DFT results

formula & space group & system & functional & surface energy [J/m2] \\
\hline
rhombohedral Cd₆InSb₄I₃ & R3, No. 146 & (213̄4) slab & r2SCAN+rVV10 & 0.37 \\
orthorhombic Rb₄Pd₂PoSe₂S & Pmma, No. 51 & (3 0 2) slab & r2SCAN+rVV10 & 0.40 \\